* Sb1 Sc2 Zn1 (Amm2, No. 38): PBEsol (remark: without LO-TO splitting) highest zone-center phonon frequency 238 cm⁻¹